DFT (r2SCAN) gives the (210) surface of orthorhombic TiNiSi (Pnma) (no spin) a work function of 4.61 eV.